Calculated properties

compound	case	theory	remark	infrared band strength per cell for out-of-plane polarisation [km/mol]
low-cristobalite SiO2(101) (single-silanol coverage: 4.9 nm⁻²)	band of the O-H stretch of OH bonded to Si (one mode per cell) at the reacting site after the step O-Ru(C5H5)* + H2O → O-Ru(OH)* + CpH (earlier: RuCp2 binds at O-H and loses Cp as CpH), 1.6 nm² surface cell	r²SCAN+rVV10	not checked against measurements; the product may have lower forms	16